r2SCAN+rVV10 gives MoO2Cl2 adsorbed on a full inhibitor layer of benzotriazole (bound by benzotriazole + OH* → C6H4N3* + H2O; 3.6 per nm²), less one molecule per cell, on a-Al₂O₃ (7.2 OH/nm²) (cell footprint 1.11 nm²) (remark: not checked against measurements; includes a rearrangement of the surface; one patch of a glass that a learned potential made; the slab has a lower form) a molecular adsorption energy (negative if bound) of -1.33 eV.

DFT (r2SCAN) gives fcc Cu Σ11 (113)[1-10] symmetric tilt grain boundary containing Co solute (Cu-site substitution, d = 1.2 Å from the GB plane, GB area per solute 0.85 nm²) (remark: this method missed its lab check) a dopant or impurity segregation energy, bulk Cu substitutional site as zero (negative if trapped) of 0.04 eV.